Computed values

Compound & Symmetry & Case & Functional & Remark & Result \\
\hline
tantalum nitride (TaN) & #187 & WC-type crystal, 1D strain normal to (0001), transverse cell dimensions held constant & RPBE & past the first instability in r2SCAN & true stress at 33% tensile strain 101.5 GPa; true stress at 36% tensile strain 99.9 GPa; true stress at 39% tensile strain 96.7 GPa \\
aluminum nitride (AlN) & #186 & WZ, [10-11] tension, other σij = 0 & RPBE & - & true stress at 1% tensile strain 2.81 GPa; true stress at 2.5% tensile strain 7.01 GPa; true stress at 5% tensile strain 13.9 GPa; true stress at 7.5% tensile strain 20.3 GPa; true stress at 10% tensile strain 26.2 GPa; true stress at 12.5% tensile strain 31.4 GPa \\
silicon (Si) & #227 & ordered Be-for-Si substitution (1 per 16 Si sites), neutral Si15Be supercell, space group F-43m, uniaxial tension along [111], all other stress components relaxed & DFT (r2SCAN) & - & true stress at 1% tensile strain 1.44 GPa; true stress at 2.5% tensile strain 3.21 GPa; true stress at 5% tensile strain 6.24 GPa; true stress at 7.5% tensile strain 9.87 GPa; true stress at 10% tensile strain 13.5 GPa; true stress at 12.5% tensile strain 16.6 GPa \\
MgO & Fm-3m & in tension along [100], other stresses relaxed & RPBE & past the first instability in r2SCAN & true stress at 12.5% tensile strain 11.8 GPa; true stress at 15% tensile strain 12.2 GPa; true stress at 17.5% tensile strain 12.3 GPa; true stress at 20% tensile strain 12.1 GPa; true stress at 22.5% tensile strain 11.8 GPa \\
gallium nitride (GaN) & #186 & ordered Sc-for-Ga substitution (1 per 6 Ga sites), wurtzite phase, neutral Ga5ScN6 cell with P31m symmetry, under uniaxial tensile stress in the [0001] direction & DFT-PBEsol & - & true stress at 1% tensile strain 2.50 GPa; true stress at 2.5% tensile strain 6.38 GPa; true stress at 5% tensile strain 12.8 GPa; true stress at 7.5% tensile strain 18.9 GPa; true stress at 10% tensile strain 24.3 GPa; true stress at 12.5% tensile strain 28.4 GPa \\
gallium arsenide (GaAs) & #216 & tensile loading in the [210] direction, uniaxial stress state & DFT (r2SCAN) & - & true stress at 1% tensile strain 1.05 GPa; true stress at 2.5% tensile strain 2.61 GPa; true stress at 5% tensile strain 5.10 GPa; true stress at 7.5% tensile strain 7.32 GPa; true stress at 10% tensile strain 9.30 GPa; true stress at 12.5% tensile strain 11.0 GPa \\
molybdenum disilicide (MoSi2) & #139 & C11b phase, tensile loading in the [001] direction at a fixed hydrostatic pressure of −2 GPa, remaining stresses relaxed, stress and strain measured from the hydrostatically loaded crystal & DFT-PBEsol & - & true stress at 1% tensile strain 4.56 GPa; true stress at 2.5% tensile strain 10.7 GPa; true stress at 5% tensile strain 19.0 GPa; true stress at 7.5% tensile strain 24.9 GPa \\
nickel monoaluminide (NiAl) & #221 & one-dimensional strain normal to (111), laterally clamped & DFT-PBEsol & past the first instability in r2SCAN & true stress at 33% tensile strain 27.4 GPa; true stress at 36% tensile strain 27.1 GPa \\